Simulation summary

We ran r2SCAN on r2SCAN+rVV10 geometries on paired Ta_Hf and N_O substitution at the 180° DW on (100) in polar orthorhombic (Pca21) HfO2 (tetragonal pattern inverted, polar layers in register, defect in charge state 0 at (0, 0, 0) and (0.25, -0.25, 0.25) (non-polar parent cell), 3-fold O site, wall coverage 1 per 51 Å²) (remark: not checked against measurements) and found that its magnitude of the defect energy difference between the two domains is 0.002 eV.
When N-for-O substitution at the (010)-plane 180° ferroelectric domain wall in o-phase (Pca2_1) Hf0.5Zr0.5O2 (with the tetragonal pattern kept and the polar layers in register, cations ordered in planes that alternate along c, at -1% biaxial strain across the polar axis, charge -1, defect at (0.25, 0.75, 0.25) of the non-polar parent's cell, 3-fold O site, one defect per 53 Å² of wall) is calculated with LDA on r2SCAN+rVV10 geometries (remark: not checked against measurements; uncorrected for its images' field, which can attract the wall), the magnitude of the defect energy difference between the two domains is 0.029 eV.
When La-for-Hf substitution at the (010)-plane 180° ferroelectric domain wall in o-phase (Pca2_1) Hf0.5Zr0.5O2 (tetragonal pattern maintained, polar layers aligned, layer-by-layer cation ordering along c, -1% biaxial strain orthogonal to the polar axis, defect charge q = -1, located at (0, 0, 0) of the non-polar parent cell, one defect per 53 Å² of wall) is calculated with HSE06 on r2SCAN+rVV10 geometries (remark: not checked against measurements; uncorrected for its images' field, which can attract the wall), the magnitude of the defect energy difference between the two domains is 0.002 eV.